Computed values

Q: What does HSE06 on r2SCAN geometries give for the recoil ejection of HF from the surface of rearranged form of amorphous HfO2 with F, then modified (added HF: 5.0 per nm²) (kick along the outward normal to the group HF as a whole, which has 1 F-Hf bond to the surface and whose F lies 2.49 Å below the highest atom, 1.19 nm² cell at 0 K) (remark: not checked against measurements; a learned potential made the glass)?
A: The frozen-atom removal energy (to take neutral HF far away with every atom frozen) is 1.68 eV.